| Compound | Space group | System | Method | Result |
|---|---|---|---|---|
| trigonal ordered Hg₀.₅Zn₀.₅S | P3m1 | biaxially strained by +1.6% in the (0001) plane | Stillinger-Weber (force field) | atomic volume 22.7 Å3/atom |
| ZnSnO3 | R3m | - | SevenNet-l3i5+D3(BJ) (machine-learned potential) | GH 35.09 GPa; Young's modulus E in the Hill approximation 97.72 GPa; C11 217.9 GPa; C12 154.9 GPa; C13 127.8 GPa; C33 155.2 GPa |
| rhombohedral ordered In₀.₄Ga₀.₄Al₀.₂As | R3m | R3m-ordered, unlike-pair fraction 21% | DFT (PBEsol) | total energy with respect to the R3m configuration with 43% unlike-atom pairs 0.170 meV/atom |
| monoclinic PtPdGe₂ | P2₁ | - | DFT (PBE) | atomic volume 16.7 Å3/atom |
| orthorhombic ordered Hf₀.₂₅Ti₀.₇₅O₂ | Cmmm | - | DFT (r2SCAN) | computed lowest direct bandgap 1.674 eV |
| monoclinic Ti₂MoPtSi₄ | Pm | biaxially strained by +1% in the (001) plane | DFT (r2SCAN) | atomic volume 14.7 Å3/atom |
| rhombohedral Fe₄Co | R3̄m | - | DFT (PBE) | lattice parameter a 4.027 Å; c 12.34 Å; D_calc 8.115 g/cc; mean nearest-neighbor separation 2.454 Å |
| hexagonal TaW₄CN₄ | P6̄m2 | biaxially strained by +3% in the (0001) plane | DFT (PBE) | (0001) out-of-plane strain -1.775 % |